DFT results

According to vdW-DF2, BiPh3 adsorbed on bare Cu(111) (coverage 0.67 per nm², intact) (remark: at best metastable, as a reacted form is lower in r2SCAN+rVV10) has a shortest Bi(adsorbate)-Cu(surface) bond length of 2.89 Å.